DFT results

We ran rev-vdW-DF2 on Al(CH3)2 adsorbed on Al-terminated RuAl(100) precovered with 1.9 chd per nm² (1.61 nm² cell, chd: 1,3-cyclohexadiene) (remark: the program warned about an electronic state) and found that its q_ads (Bader) is 0.46 e, its work function shift upon adsorption is -0.07 eV and its highest harmonic wavenumber of the adsorbate is 2989 cm⁻¹.
We ran rev-vdW-DF2 on Cl* on O-precovered, Si-terminated tetragonal WSi2(112) (12.9 O/nm²) (1.24 nm² cell) (remark: the surface itself rearranges; may include a further rebuilding of the surface) and found that its q_ads (Bader) is -0.73 e, its work function shift upon adsorption is -0.18 eV and its highest harmonic wavenumber of the adsorbate is 381 cm⁻¹.
When AsH3 on C-type (bixbyite) In2O3(111) after fluorination to 3.4 bridging F per square nanometre (coverage 0.56 per nm², intact) is calculated with r2SCAN+rVV10, the adsorbate net charge from Bader analysis is 0.16 e and the E_vac(after adsorption) − E_vac(before adsorption) is -0.38 eV.
When Ru(cymene)(chd) adsorbed on Ru(0001) precovered with 7.5 O per nm² (1.59 nm² cell, chd: 1,3-cyclohexadiene, cymene: p-cymene) is calculated with rev-vdW-DF2 (remark: includes a transfer of charge that depends on the cell, and is probably overstated), the q_ads (Bader) is 0.57 e, the work function shift upon adsorption is -1.76 eV and the highest harmonic wavenumber of the adsorbate is 3106 cm⁻¹.
When Ti(CH3NCH2)(N(CH3)2)Cl2 adsorbed on Si-terminated C49-TiSi2(021) (axes a < c < b) is calculated with rev-vdW-DF2, the q_ads (Bader) is -1.34 e, the work function change upon adsorption at one adsorbate per 1.36 nm² is -0.52 eV and the highest harmonic wavenumber of the adsorbate is 3015 cm⁻¹.
When Si-terminated PtSi(011) (axes b < a < c) with 15.8 Si per nm² preadsorbed plus adsorbed atomic I (1.58 nm² cell) is calculated with rev-vdW-DF2 (remark: the surface itself rearranges; the layer rearranges into a lower form than its reference; the search may have missed a lower arrangement of the layer), the q_ads (Bader) is -0.47 e, the work function shift upon adsorption is 0.17 eV and the highest harmonic wavenumber of the adsorbate is 142 cm⁻¹.
When NiI adsorbed on the Al-terminated Ni2Al3(10-11) surface is calculated with rev-vdW-DF2, the q_ads (Bader) is -2.18 e, the work function change upon adsorption at one adsorbate per 1.21 nm² is 0.38 eV and the highest harmonic wavenumber of the adsorbate is 230 cm⁻¹.
We ran rev-vdW-DF2 on CH3OH adsorbed on the Rh(111) surface with 1.9 preadsorbed Cp ligands per nm² (1.57 nm² cell) and found that its q_ads (Bader) is -0.08 e, its work function shift upon adsorption is 0.11 eV and its highest harmonic wavenumber of the adsorbate is 3258 cm⁻¹.